{"compound": "wurtzite ZnO co-doped with Na (4.17% of cation sites) and Sc (4.17% of cation sites)", "system": "0 GPa, Zn44Na2Sc2O48 quasirandom supercell, single configuration", "method": "PBEsol", "remark": "the same calculation in r2SCAN+rVV10 missed its lab check", "optical permittivity perpendicular to c": 4.88, "optical permittivity along c": 4.97}
{"compound": "wurtzite GaN co-doped with Ca (8.33% of cation sites) and Zr (8.33% of cation sites)", "system": "(0001) film, +2% biaxial strain, one Ga40Ca4Zr4N48 SQS", "method": "PBEsol", "remark": "the same calculation in r2SCAN+rVV10 missed its lab check", "optical permittivity perpendicular to c": 6.42, "optical permittivity along c": 6.54}
{"compound": "wurtzite AlN with 25% In on the cation sublattice, the In atoms occupying only every other basal plane", "system": "unstrained Al36In12N48 supercell", "method": "LDA", "remark": "the same calculation in r2SCAN+rVV10 missed its lab check", "optical permittivity perpendicular to c": 5.09, "optical permittivity along c": 5.36}
{"compound": "wurtzite AlN co-doped with Mg (8.33% of cation sites) and Ti (8.33% of cation sites)", "system": "(0001) film, -3% biaxial strain, one Al40Mg4Ti4N48 SQS", "method": "PBEsol", "remark": "the same calculation in r2SCAN+rVV10 missed its lab check", "optical permittivity perpendicular to c": 4.94, "optical permittivity along c": 5.35}
{"compound": "wurtzite GaN with B on 4.17% of the cation sites", "system": "(0001) film at 0% biaxial strain, one quasi-random Ga46B2N48 cell", "method": "r2SCAN", "remark": "the same calculation in r2SCAN+rVV10 missed its lab check", "optical permittivity perpendicular to c": 5.37, "optical permittivity along c": 5.54}
{"compound": "wurtzite GaN with Sc on 8.33% of the cation sites", "system": "(0001) film at -3% biaxial strain, one quasi-random Ga44Sc4N48 cell", "method": "PBEsol", "remark": "the same calculation in r2SCAN+rVV10 missed its lab check", "optical permittivity perpendicular to c": 5.77, "optical permittivity along c": 6.16}
{"compound": "wz-AlN with Hf and compensating vacancies on 6.25% and 2.08% of the cation lattice sites, respectively", "system": "(0001) film, +2% biaxial strain, one Al44Hf3N48 SQS", "method": "PBEsol", "remark": "the same calculation in r2SCAN+rVV10 missed its lab check", "optical permittivity perpendicular to c": 4.82, "optical permittivity along c": 5.06}
{"compound": "In-doped wurtzite Al0.67Sc0.33N with In on 4.17% of cation sites", "system": "0 GPa, Al30Sc16In2N48 quasirandom supercell, single configuration", "method": "LDA", "remark": "the same calculation in r2SCAN+rVV10 missed its lab check", "optical permittivity perpendicular to c": 5.45, "optical permittivity along c": 5.76}
{"compound": "Be-doped wurtzite Zn0.67Mg0.33O with Be on 16.7% of cation sites", "system": "0 GPa, Zn24Mg16Be8O48 quasirandom supercell, single configuration", "method": "PBEsol", "remark": "the same calculation in r2SCAN+rVV10 missed its lab check", "optical permittivity perpendicular to c": 3.81, "optical permittivity along c": 3.90}
{"compound": "wurtzite AlN co-doped with Ca (16.7% of cation sites) and Hf (16.7% of cation sites)", "system": "(0001) film, -1% biaxial strain, one Al32Ca8Hf8N48 SQS", "method": "PBEsol", "remark": "the same calculation in r2SCAN+rVV10 missed its lab check", "optical permittivity perpendicular to c": 5.42, "optical permittivity along c": 5.62}
{"compound": "Sb-doped wurtzite GaN with Sb on 25% of cation sites", "system": "0 GPa, Ga36Sb12N48 quasirandom supercell, single configuration", "method": "HSE06", "remark": "the same calculation in r2SCAN+rVV10 missed its lab check", "optical permittivity perpendicular to c": 7.17, "optical permittivity along c": 7.53}
{"compound": "Er-doped wurtzite AlN with Er on 16.7% of cation sites", "system": "0 GPa, Al40Er8N48 quasirandom supercell, single configuration", "method": "r2SCAN", "remark": "the same calculation in r2SCAN+rVV10 missed its lab check", "optical permittivity perpendicular to c": 4.67, "optical permittivity along c": 4.83}
{"compound": "wurtzite AlN with Zr on 6.25% of the cation sites and compensating vacancies on 2.08% of the cation sites", "system": "(0001) film at 0% biaxial strain, one quasi-random Al44Zr3N48 cell", "method": "PBEsol", "remark": "the same calculation in r2SCAN+rVV10 missed its lab check", "optical permittivity perpendicular to c": 4.83, "optical permittivity along c": 5.10}
{"compound": "Y-doped wurtzite GaN with Y on 33.3% of cation sites", "system": "(0001) film, 0% biaxial strain, one Ga32Y16N48 SQS", "method": "r2SCAN", "remark": "the same calculation in r2SCAN+rVV10 missed its lab check", "optical permittivity perpendicular to c": 5.99, "optical permittivity along c": 6.03}
{"compound": "In-doped wurtzite Al0.75Sc0.25N with In on 16.7% of cation sites", "system": "0 GPa, Al28Sc12In8N48 quasirandom supercell, single configuration", "method": "r2SCAN", "remark": "the same calculation in r2SCAN+rVV10 missed its lab check", "optical permittivity perpendicular to c": 5.12, "optical permittivity along c": 5.36}
{"compound": "wurtzite AlN with La on 25% of the cation sites", "system": "stress-free, one quasi-random Al36La12N48 cell", "method": "r2SCAN+rVV10", "remark": "this method missed its lab check", "optical permittivity perpendicular to c": 5.59, "optical permittivity along c": 5.63}
{"compound": "In-doped wurtzite AlN with In on 33.3% of cation sites", "system": "0 GPa, Al32In16N48 quasirandom supercell, single configuration", "method": "PBEsol", "remark": "the same calculation in r2SCAN+rVV10 missed its lab check", "optical permittivity perpendicular to c": 5.48, "optical permittivity along c": 5.75}
{"compound": "wurtzite ZnO:Mg with 50% cation substitution and Mg columns running along the c axis", "system": "unstrained Zn24Mg24O48 supercell", "method": "r2SCAN+rVV10", "remark": "this method missed its lab check", "optical permittivity perpendicular to c": 3.40, "optical permittivity along c": 3.47}
{"compound": "wurtzite AlN with 8.33% B on the cation sublattice, the B atoms occupying only every other basal plane", "system": "unstrained Al44B4N48 supercell", "method": "r2SCAN", "remark": "the same calculation in r2SCAN+rVV10 missed its lab check", "optical permittivity perpendicular to c": 4.26, "optical permittivity along c": 4.43}
{"compound": "wurtzite Al0.75Sc0.25N with Gd on 2.08% of the cation sites", "system": "stress-free, one quasi-random Al35Sc12GdN48 cell", "method": "PBEsol", "remark": "the same calculation in r2SCAN+rVV10 missed its lab check", "optical permittivity perpendicular to c": 5.30, "optical permittivity along c": 5.55}
{"compound": "wurtzite GaN co-doped with Mg (16.7% of cation sites) and Nb (8.33% of cation sites)", "system": "0 GPa, Ga36Mg8Nb4N48 quasirandom supercell, single configuration", "method": "r2SCAN+rVV10", "remark": "this method missed its lab check", "optical permittivity perpendicular to c": 5.63, "optical permittivity along c": 5.79}
{"compound": "wz-ZnO with Sn and compensating vacancies on 4.17% and 4.17% of the cation lattice sites, respectively", "system": "0 GPa, Zn44Sn2O48 quasirandom supercell, single configuration", "method": "r2SCAN+rVV10", "remark": "this method missed its lab check", "optical permittivity perpendicular to c": 4.43, "optical permittivity along c": 4.47}
{"compound": "wurtzite AlN co-doped with Ga (12.5% of cation sites) and Gd (12.5% of cation sites)", "system": "0 GPa, Al36Ga6Gd6N48 quasirandom supercell, single configuration", "method": "LDA", "remark": "the same calculation in r2SCAN+rVV10 missed its lab check", "optical permittivity perpendicular to c": 5.21, "optical permittivity along c": 5.34}
{"compound": "wurtzite GaN co-doped with Mg (12.5% of cation sites) and Zr (12.5% of cation sites)", "system": "0 GPa, Ga36Mg6Zr6N48 quasirandom supercell, single configuration", "method": "PBEsol", "remark": "the same calculation in r2SCAN+rVV10 missed its lab check", "optical permittivity perpendicular to c": 6.18, "optical permittivity along c": 6.46}
{"compound": "wurtzite AlN co-doped with Zn (25% of cation sites) and W (8.33% of cation sites)", "system": "0 GPa, Al32Zn12W4N48 quasirandom supercell, single configuration", "method": "HSE06", "remark": "the same calculation in r2SCAN+rVV10 missed its lab check", "optical permittivity perpendicular to c": 4.97, "optical permittivity along c": 5.20}
{"compound": "Sc-doped wurtzite GaN with Sc on 8.33% of cation sites", "system": "0 GPa, Ga44Sc4N48 quasirandom supercell, single configuration", "method": "PBEsol", "remark": "the same calculation in r2SCAN+rVV10 missed its lab check", "optical permittivity perpendicular to c": 5.95, "optical permittivity along c": 6.14}
{"compound": "wurtzite AlN co-doped with Mg (6.25% of cation sites) and W (2.08% of cation sites)", "system": "0 GPa, Al44Mg3WN48 quasirandom supercell, single configuration", "method": "HSE06", "remark": "the same calculation in r2SCAN+rVV10 missed its lab check", "optical permittivity perpendicular to c": 4.25, "optical permittivity along c": 4.48}
{"compound": "wz-ZnO with Ti and compensating vacancies on 2.08% and 2.08% of the cation lattice sites, respectively", "system": "0 GPa, Zn46TiO48 quasirandom supercell, single configuration", "method": "r2SCAN", "remark": "the same calculation in r2SCAN+rVV10 missed its lab check", "optical permittivity perpendicular to c": 4.27, "optical permittivity along c": 4.34}
{"compound": "wurtzite AlN with Zn on 4.17% of the cation sites and O on 4.17% of the anion sites", "system": "stress-free, one quasi-random Al46Zn2N46O2 cell", "method": "HSE06", "remark": "the same calculation in r2SCAN+rVV10 missed its lab check", "optical permittivity perpendicular to c": 4.12, "optical permittivity along c": 4.30}
{"compound": "Sc-doped wurtzite AlN with Sc on 27.1% of cation sites", "system": "0 GPa, Al35Sc13N48 quasirandom supercell, single configuration", "method": "r2SCAN+rVV10", "remark": "this method missed its lab check", "optical permittivity perpendicular to c": 4.83, "optical permittivity along c": 5.05}
{"compound": "Sc-doped wurtzite GaN with Sc on 16.7% of cation sites", "system": "(0001) film, +2% biaxial strain, one Ga40Sc8N48 SQS", "method": "LDA", "remark": "the same calculation in r2SCAN+rVV10 missed its lab check", "optical permittivity perpendicular to c": 6.06, "optical permittivity along c": 6.16}
{"compound": "wurtzite GaN with Zn on 16.7% of the cation sites and Ti on 16.7% of the cation sites", "system": "(0001) film at +2% biaxial strain, one quasi-random Ga32Zn8Ti8N48 cell", "method": "PBEsol", "remark": "the same calculation in r2SCAN+rVV10 missed its lab check", "optical permittivity perpendicular to c": 6.87, "optical permittivity along c": 7.15}